Computed values

According to DD-PBE0 on HSE06 geometries, the Nb(Hf)–Al(Hf) complex in monoclinic hafnium(IV) oxide (#14) (charge +1, spin 1/2, about C1 symmetry, nucleus: Hf with 7 O at 2.03 to 2.28 Å, 2.28 Å from the atom with the most spin) (remark: a lower, rearranged state exists) has a Voronoi atomic spin population ρ of -0.011 electrons.
At the PBEsol on HSE06 geometries level, the point defect Rh(Si) in 4H-carborundum (#186) (4H polytype, charge -2, spin 3/2, on the hexagonal site of Si, about C3v symmetry, nucleus: Si with 4 C at 1.83 to 1.90 Å, 3.08 Å from the atom with the most spin, mean of 3 alike) shows a Voronoi atomic spin population ρ of 0.041 electrons.